Computed values

compound  symmetry  method  average volume per atom [Å³/atom]
Y3RhIn2Al3  P-62m  r2SCAN  21.8
UH₂Cl₂  R3̄m  r2SCAN+rVV10  16.1